Formula, Space group, System, Theory, Remark, Result
Na4BaSrCd2Sb4, Pm, -, DFT-PBEsol, -, mean bond length at the Sr site for 16-fold coordination 3.747 Å; mean bond length at the Ba site for 16-fold coordination 3.773 Å
Sn3Si5, P-43m, -, DFT-PBEsol, -, computed Eg 0.4 eV
rhombohedral AlAuTe2, R3m, -, SevenNet-0 (machine-learned potential), -, C44 7.74 GPa; Poisson's ratio (Hill) 0.413; aggregate compressional wave velocity VP 2.961 km/s; isotropic aggregate VS 1.142 km/s; Debye temperature ΘD from the average sound velocity 122.3 K
monoclinic HZO, P2_1/m, "(001) facet, 21.4 Å thick film", DFT-PBEsol, "doubtful: the cells may differ in a second way, such as a distortion that only some of them made, so their differences needn't come from the stated change", surface formation energy 1.4 J/m²
cubic NbBiK2O6, Fm-3m, -, DFT-PBEsol, -, electron effective mass m* 0.26 m₀
cristobalite-type boron arsenate, -, "V_O×, 30-atom supercell", DFT-PBEsol, -, largest atomic shift in the host crystal 0.431 Å
rhombohedral BiSbSTe2, R3m, -, PET-OMAD-S+D3(BJ) (machine-learned potential), -, volume per atom 28 Å3/atom
monoclinic Pb3Sn2Ge3Te2Se6, Cm, -, hybrid DFT (HSE06), -, computed Eg 1.2 eV
tetragonal LaSi2NbO8, I-4m2, -, MACE-MPA-0 (machine-learned potential), -, arithmetic mean of the Voigt and Reuss shear moduli 54.74 GPa; E_VRH 147.7 GPa; C11 268.5 GPa; C12 46.77 GPa; C13 123.0 GPa; C33 417.1 GPa
Ge6Si, P1, "Al substituting for Ge (site 1 of 12), 1 in 24", MACE-MPA-0 (machine-learned potential), -, substitution energy E_sub 0.3 eV
wurtzite MgSe, P63mc, "(11-20) surface, 8.4 Å film", DFT (r2SCAN), -, IP 6.6 eV
tetragonal MgCdTe2, P-4m2, -, RPBE, -, direction-averaged hole mass mh (harmonic mean) 0.305 m₀